First-principles data

* isolated Ta adatom at the B-type step (triangular microfacet) on Pd(111): PBEsol (remark: the adatom is metastable, as it's lower once it enters or rearranges the surface; the program warned about an electronic state) first-neighbor distance to Pd at the foot of the step 2.40 Å, Bader charge at the step's foot 1.32 e, absolute value of the Hirshfeld magnetic moment at the step's foot 0.00 μ_B